Calculated properties

We ran transition-state theory on r²SCAN+rVV10 on tricarbonyl(trimethylenemethane)ruthenium adsorbed on a full inhibitor layer of (dimethylamino)trimethylsilane (bound by SiMe3(NMe2) → SiC3H9* + C2H6N*; 1.2 per nm²), less one molecule per cell, on (2×1) oxygen-covered W(110) surface (½ ML in threefold sites) (1.70 nm² cell) (remark: not checked against measurements; with estimated vibrations) and found that its Arrhenius parameter E_a of molecular desorption at 250 °C is 0.68 eV, its log10 of the pre-exponential factor for molecular desorption in s⁻¹ at 250 °C is 17.6, its log10 of the molecular desorption rate constant in s⁻¹ at 150 °C is 9.4, its log10 of the molecular desorption rate constant in s⁻¹ at 250 °C is 11.0 and its log10 of the molecular desorption rate constant in s⁻¹ at 350 °C is 12.0.